Calculated properties

| formula | symmetry | system | theory | remark | result |
|---|---|---|---|---|---|
| Ag5Ca12Mg | No. 71 | Ca vacancy diffusion, path: the easiest | r2SCAN on a learned potential's paths | - | migration barrier E_m 0.46 eV |
| SiC | - | Br migration by the interstitial mechanism, 3C, charge -1 | HSE06 | The final single points moved r2SCAN's barrier by -0.14 eV, so it depends on the k-points, or on which electronic state a run finds; this method missed its lab check | activation energy for 3D migration 1.19 eV |
| BN | No. 216 | Zr_i diffusion, zinc-blende, +2 charge state | HSE06 | - | migration barrier for 3D diffusion 3.70 eV |
| AsGa | - | Zn_i diffusion, zinc-blende, +2 charge state | RPA+ on r2SCAN's orbitals | - | activation energy for 3D migration 0.48 eV |
| Cu2O | No. 224 | Br_i diffusion, cuprite, -1 charge state | r²SCAN | The lowest form's or the saddle's largest moves, in the smaller cell and then in HSE06, add up to over 0.8 Å, so HSE06's value is less sure | migration barrier for 3D diffusion 0.38 eV |
| HfO2 | Pca21 | Co migration by the interstitial mechanism, polar orthorhombic, charge 0, unpaired electrons: 1 | HSE06 | - | ΔE_m ([0 0 1] direction) 1.60 eV |
| AsB | No. 216 | K_i diffusion, zinc-blende, +1 charge state | r²SCAN | - | migration barrier for 3D diffusion 1.27 eV |
| Al2O3 | No. 12 | In_i diffusion, θ-phase, +1 charge state | HSE06 | - | ΔE_m ([0 1 0] direction) 1.09 eV |
| SZn | - | Co_i diffusion, zinc-blende, +2 charge state, unpaired electrons: 3 | RPA+ on HSE06's orbitals | this method missed its lab check | activation energy for 3D migration 0.73 eV |
| O2Zr | - | H_i diffusion, tetragonal, +1 charge state | RPA+ on HSE06's orbitals | this method missed its lab check | activation energy for 3D migration 0.36 eV |
| La2O11Te4 | No. 15 | La vacancy diffusion, ion charge: 3, path: the easiest | HSE06 on a learned potential's paths | - | migration barrier E_m 1.80 eV |
| La2O3 | No. 164 | Br_i diffusion, hexagonal, +1 charge state | r²SCAN | - | ΔE_m for migration in the (0 0 1) plane 2.39 eV; upper-bound migration barrier for 3D percolation 3.17 eV |
| In3GaSb4 | P-43m | In migration by the vacancy mechanism, charge: 3, path: the easiest | HSE06 on a learned potential's paths | - | migration barrier E_m 1.51 eV |
| In2O3 | No. 206 | diffusion of the Hf_In-v_In complex, bixbyite, -2 charge state | r²SCAN | - | migration barrier for 3D diffusion 2.98 eV; max. E_TS over solute jumps 2.98 eV |
| GeO2 | P3121 | Mn migration by the interstitial mechanism, α-quartz, charge +2, unpaired electrons: 5 | HSE06 | - | ΔE_m ([0 0 1] direction) 0.12 eV |
| Ga2O3 | - | C migration by the interstitial mechanism, β-phase, charge +4 | RPA+ on HSE06's orbitals | this method missed its lab check | barrier height for migration in the [0 1 0] direction 1.45 eV |